Calculated properties

Task: estimate the GGA-PBEsol result for Al2GeSe (space group I-42d) (remark: doubtful).
Answer: static permittivity 14.0

Q: What does r²SCAN give for Li2MgCl4 (space group Cmmm)?
A: The static permittivity is 8.8.

Q: What does GGA-PBEsol give for Cs2POF5 (space group #107)?
A: The static permittivity is 5.8.

Q: What does r²SCAN give for AgCuSc2Se4 (space group I-42m) (+1.5% uniaxial strain along [001], other dimensions held)?
A: The static permittivity is 10.0.

Task: estimate the r2SCAN+D3(BJ) result for Li2ZnI4 (space group Cmmm).
Answer: static permittivity 14.3

Task: estimate the GGA-PBEsol result for Na2KSbO4 (space group #121).
Answer: static permittivity 7.6

Q: What does GGA-PBEsol give for chalcopyrite silver aluminum selenide (space group #122) (+2% uniaxial strain along [001], other dimensions held) (remark: doubtful)?
A: The static permittivity is 9.8.

Q: What does GGA-PBEsol give for AlSiCN (space group #156) (+2.4% biaxial strain in the (0001) plane, other dimensions held)?
A: The static permittivity is 10.4.

Q: What does GGA-PBEsol give for TaAlCa2O6 (space group #148)?
A: The static permittivity is 45.6.
When Ca(Al0.5Ta0.5)O3 (alloy, perovskite, P21/c) is measured, the static permittivity is 20 (ceramic, microwave frequency).

Q: What does GGA-PBEsol give for PoAlGaO4 (space group I-4m2) (remark: doubtful)?
A: The static permittivity is 8.5.

Q: What does r²SCAN give for B2NP (space group #115)?
A: The static permittivity is 9.9.

Q: What does GGA-PBEsol give for Ba4SSe3 (space group Pmmm)?
A: The static permittivity is 14.4.

Task: estimate the GGA-PBEsol result for ScLaO2S (space group #99).
Answer: static permittivity 14.1

Q: What does GGA-PBEsol give for Li4OI2 (space group #139) (on the lattice of Li4OBr2)?
A: The static permittivity is 9.2.

Q: What does GGA-PBEsol give for Sc2YAlO6 (space group R-3)?
A: The static permittivity is 15.9.

Q: What does GGA-PBEsol give for CsRbLiRhBr6 (space group P3m1) (-1.5% biaxial strain in the (11-20) plane)?
A: The static permittivity is 8.3.

Task: estimate the GGA-PBEsol result for AlBiS3 (space group #11).
Answer: static permittivity 27.1

Q: What does GGA-PBEsol give for ordered Mg0.4Cd0.6S (space group #44) (+1% biaxial strain in the (100) plane)?
A: The static permittivity is 8.4.

Task: estimate the GGA-PBEsol result for GaAlB3N5 (space group R3m).
Answer: static permittivity 9.7

Q: What does GGA-PBEsol give for LiCaP (space group P4/nmm) (remark: doubtful)?
A: The static permittivity is 18.5.

Task: estimate the GGA-PBEsol result for Cu3RbSSe (space group #156).
Answer: static permittivity 7.8

Task: estimate the r²SCAN result for AcSCl (space group #216).
Answer: static permittivity 11.9

Task: estimate the r²SCAN result for MgCaC3 (space group #31).
Answer: static permittivity 12.1

Q: What does r²SCAN give for NaGeCl3 (space group #161)?
A: The static permittivity is 4.7.